Simulation summary

According to r²SCAN, tetragonal Hf$_2$ZrPt (P4/mmm, No. 123) has an optical absorption per unit volume of a small spherical particle in water between 400 and 700 nm of 16 μm²/μm³ and an optical absorption per unit volume of a small spherical particle in water between 700 and 1350 nm of 4.4 μm²/μm³.
At the r²SCAN level, full-Heusler Ru$_2$CrAl (Fm$\bar{3}$m, No. 225) shows a density of states at the Fermi energy of 0.72 per eV per atom.